Calculated properties

Task: estimate the vdW-DF-C09 result for a neutral Mg vacancy in MgS (F-43m) (54-atom cell).
Answer: net spin moment of the cell 2 μB and largest spin moment on one atom 0.380 μB

Q: What does HISS give for a 2D slab of rhombohedral MoSSe (R3m) (2 layers thick) (remark: doubtful)?
A: The ionization potential is 5.30 eV.

Task: estimate the PET-MAD-S 1.6 (machine-learned potential) result for the (110) tetragonal Ag₅Zr₃ surface (P4/mmm) (7.1 Å thick film).
Answer: surface energy 1.31 J/m²

Q: What does PET-OMat-S (machine-learned potential) give for a neutral phosphorus monovacancy in trigonal Al₂InPSb₂ (P3m1) (54-atom cell, μ_i = μ_i(pure element))?
A: The defect formation energy is 1.49 eV.